{"formula": "LaCeO2Br2", "sg": "P4mm", "xc": "r²SCAN+rVV10", "me* in the ab plane [m_e]": 3.2, "effective mass of electrons along the crystallographic c axis [m_e]": 15}